Crystal, Case, Functional, Remark, Energy change on moving the solute from a substitutional site in bulk CoSi2 to the segregation site [eV]
Sb_Si at the Σ3 (112)[1-10] STGB in fluorite-structured CoSi2, "substituting for Si 3.2 Å from the boundary plane, one solute atom per 1.04 nm²", DFT-r2SCAN, not checked against measurements, -0.11